First-principles data

With DFT (PBEsol), we obtain for the orthorhombic Ag₂SiTe₃(010) surface (space group Cmc2₁, orthorhombic) (d_slab = 7.6 Å) an electron affinity χ of 4.16 eV.
Calculations on the (11-20) surface of W2MoSiC4 (space group P3m1) (4.7 Å film) with hybrid DFT (HSE06) (remark: doubtful: this k-mesh is coarse for a metal) yield an electron affinity χ of 4.38 eV.
Calculations on a (010) film of Ba2InPbP (about 10 Å thick (on the ordered crystal's own axes), with Ga for the outermost In) with DFT (r2SCAN) yield an electron affinity χ of 2.97 eV.
Calculations on a sheet of InGaS2Se (space group Cmc21) (2 layers) with rVV10 yield an electron affinity χ of 5.16 eV.
With r2SCAN+D3(BJ)-ATM, we obtain for the orthorhombic AlAgO₂(100) surface (space group Pna2₁, orthorhombic) (d_slab = 5.3 Å) an electron affinity χ of 3.70 eV.
With DFT (r2SCAN), we obtain for the monoclinic BiAgSrSe₃(010) surface (space group P2₁/m, monoclinic) (d_slab = 6.3 Å) an electron affinity χ of 3.78 eV.
With HSE06+D3, we obtain for a freestanding sheet of monoclinic Mg₂BrI₃ (space group Pm, monoclinic) (2-layer) an electron affinity χ of 2.40 eV.
Calculations on the (110) surface of Ba2CaWO6 (space group Fm-3m) (5.9 Å film) with DFT (PBEsol) yield an electron affinity χ of 2.15 eV.
Calculations on the orthorhombic PtRb₂As₂(100) surface (space group Cmcm, orthorhombic) (d_slab = 13.2 Å) with HLE16 yield an electron affinity χ of 2.05 eV.
Calculations on the rhombohedral Al₅P₃AsSb(112̄0) surface (space group R3m, rhombohedral) (d_slab = 6.0 Å) with r2SCAN+rVV10 yield an electron affinity χ of 5.05 eV.
With DFT (r2SCAN), we obtain for a freestanding sheet of ZrSe₂I₂ an electron affinity χ of 4.44 eV.
With hybrid DFT (HSE06), we obtain for the monoclinic Ag₂SrTe₂(110) surface (space group C2/c, monoclinic) (d_slab = 9.7 Å) an electron affinity χ of 3.19 eV.